Computed values

At the r2SCAN level, magnesium zinc beryllium telluride (MgZn$_2$BeTe$_4$) (Pc) shows a volume of 28.2 Å³ per atom. At the r2SCAN level, Os$_6$Th$_2$Sr$_2$NaSi$_6$ (I4/mmm) shows a formation energy of -0.65 eV per atom. At the r2SCAN+U level, VO2(B) (C2/m) shows a density of 4.04 g/cm³, an energy above competing phases of 8 meV/atom and a states at Fermi level of 0.25 per eV per atom. Experimentally, it has a density of 4.05 g/cm³ (VO2(B)). At the r2SCAN+rVV10 level, the (100) Zn$_3$CdSb$_2$N$_6$ surface (P2$_1$) shows a surface energy of 1.50 J/m². At the r2SCAN level, the (112) surface of YAg2Ga (Pmma) shows a work function of 3.42 eV. According to DD-r2SCANH with spin-orbit coupling, KSbO$_2$ (C2/c) has a calculated band gap of 4.02 eV. According to r2SCAN, the (150) surface of BeGaAl2GeN5 (C2221) has a surface energy of 2.34 J/m². According to G0W0 with the Bethe-Salpeter equation (from r2SCAN), titanium tin oxide (TiSnO$_4$) (P2/c) (remark: estimated for the indirect exciton, with the direct one at 4.19 eV) has a calculated optical gap by G0W0 and the Bethe-Salpeter equation of 4.00 eV.